Calculated properties

At the SevenNet-l3i5 (machine-learned potential) level, NbMo₅ [Cmmm, No. 65] shows a lowest optical phonon at the zone centre (negative if imaginary) of 100.4 cm⁻¹.
According to SevenNet-l3i5 (machine-learned potential), Ti2RhPtIn2 [P-6m2] has a lowest optical phonon at the zone centre (negative if imaginary) of 38.59 cm⁻¹.
At the DFT (r2SCAN) level, Cd₃HgTe₄ [R3m, No. 160] shows a lowest optical phonon at the zone centre (negative if imaginary) of 19.51 cm⁻¹.
According to PET-OMat-S (machine-learned potential), Ca₂PtInN [P4/mmm, No. 123] has a lowest optical phonon at the zone centre (negative if imaginary) of 24.05 cm⁻¹.
At the DFT-PBEsol level, NaInTe2 [I4/mcm] shows a lowest optical phonon at the zone centre (negative if imaginary) of 45.59 cm⁻¹.
According to DFT-PBEsol, AgSrCO₃F [P6̄m2, No. 187] has a lowest optical phonon at the zone centre (negative if imaginary) of -108.6 cm⁻¹.
According to vdW-DF-cx, SO2Cl2 [Fdd2] (at 6 GPa) has a lowest optical phonon at the zone centre (negative if imaginary) of -78.12 cm⁻¹.
At the HSE03 level, antiperovskite Mn₄N [Pm3̄m, No. 221] (under 12 GPa) shows a lowest optical phonon at the zone centre (negative if imaginary) of 220.0 cm⁻¹.